Calculated properties

Sc$_2$HfGa$_9$ (P4/mmm, #123) / r²SCAN / heat of formation: -0.47 eV atom⁻¹
Pt$_3$In$_8$Ga (Pm$\bar{3}$m, #221) / r²SCAN / reflectivity (450 nm): 63 % / reflectivity (550 nm): 65 % / reflectivity (633 nm): 57 % / reflectivity (650 nm): 57 %